{"formula": "Ga_Al near the a-Al2O3/a-InGaZn4O7 interface", "case": "0.1 Å into the amorphous InGaZn4O7 from interface 1, at a site bonded to 5 O", "xc": "hybrid DFT (HSE06)", "remark": "one site in one model; shallow levels aren't counted", "stable defect charge from VBM to CBM of amorphous InGaZn4O7 [e]": 0.00}
{"formula": "an O vacancy near the interface of amorphous HfO2 on amorphous InGaZn4O7", "case": "3.1 Å into the amorphous HfO2 from interface 2, at a site bonded to 3 Hf + 1 Zn", "xc": "hybrid DFT (HSE06)", "remark": "one site in one model; shallow levels aren't counted; a nearby site is lower; a lower state of another sort isn't counted; a lower structure may be missing", "stable defect charge from VBM to CBM of amorphous InGaZn4O7 [e]": 2}